DFT results

DFT (LDA) run on Cs2Zn3N2S (space group P6/mmm) finished: formation energy from the elements = -0.24 eV per atom
DFT-PBEsol run on MgPd3 (space group Pm-3m), on the lattice of MgPb3 finished: average nearest-neighbor distance ⟨dNN⟩ = 3.399 Å, average of the 12 shortest interatomic distances from the Pd site = 3.399 Å
MACE-MPA-0 (machine-learned potential) run on Mo2VN3 (space group Cmc21) finished: atomic volume = 9.7 Å³/atom
rev-vdW-DF2 run on WSSe (space group P-3m1), P-3m1 order with 15% unlike pairs finished: formation energy from the elements = -0.75 eV per atom